Simulation summary

r2SCAN+rVV10 gives a surface Al atom (bonded to 9 Al, and to Hf of the adsorbate; 0.1 Å above the adsorbate-free surface's top heavy atom; one of 2 alike) beside intact adsorbed Hf(NMe2)4 on bare Al(111) (coverage 0.91 per nm²) a d_min(Al–Al) of 2.81 Å, a d_max(Al–Al) of 2.87 Å and an aluminum–hafnium bond distance to the adsorbate of 3.12 Å.